DFT results

SnPt2U in P63/mmc, #194 ((0001)-plane biaxial strain: +0.8%) was studied in BEEF-vdW, where its electronic DOS in a window of about ±0.2 eV centered on the Fermi energy equals 1.297 states/eV per atom, its DOS spin polarization near EF equals 42.33 % and its largest local magnetic moment (spin contribution) equals 2.157 μB.
CrSb2Se6 in R3, #146 was studied in LDA, where its electronic DOS in a window of about ±0.2 eV centered on the Fermi energy equals 0.330 states/eV per atom, its DOS spin polarization near EF equals -9.67 % and its largest local magnetic moment (spin contribution) equals 2.678 μB.